{"compound": "Sr3Ti2O5F4", "space_group": "I4/mmm", "method": "DFT (r2SCAN)", "Δa/a0 in percent at a ΔV/V0 of 1%": 0.20, "Δc/c (%) per 1% ΔV/V": 0.59}
{"compound": "BiMg₂CrO₆", "space_group": "Cmcm, orthorhombic", "method": "r²SCAN+U", "Δa/a0 in percent at a ΔV/V0 of 1%": 0.25, "percent change in lattice parameter b per 1% change in volume": 0.54, "Δc/c (%) per 1% ΔV/V": 0.21}
{"compound": "Lu₅NiPb₃", "space_group": "P6₃/mcm, hexagonal", "method": "DFT (r2SCAN)", "Δa/a0 in percent at a ΔV/V0 of 1%": 0.26, "Δc/c (%) per 1% ΔV/V": 0.48}
{"compound": "Cu2ZnSnSe2S2", "space_group": "Fmm2", "method": "DFT (r2SCAN)", "Δa/a0 in percent at a ΔV/V0 of 1%": 0.36, "percent change in lattice parameter b per 1% change in volume": 0.31, "Δc/c (%) per 1% ΔV/V": 0.33}